At the r²SCAN with HSE06 band edges level, calcium at the aluminum position in ordered In₀.₅Al₀.₅P (space group P4̄m2) (remark: a further charge may be stable; this method missed its lab check) shows a highest stable defect charge state of 0.00 e and a q_min (lowest stable charge state) of -1 e.
At the HSE06 on r²SCAN geometries level, bulk Si (Fd-3m) containing In_Si defects at a site fraction of 0.781% (3.9×10²⁰ cm⁻³) (periodically doped with neutral impurities, r2SCAN cell parameters from before doping, excluding SOC) (remark: this method missed its lab check) shows a calculated change in E_g on adding as many holes to the undoped host in jellium of -0.006 eV, a hole optical effective mass (undoped host, same hole concentration, jellium background) of 0.348 m_e and a ħω_p (unscreened, undoped host with jellium background, equal hole density) of 1.24 eV.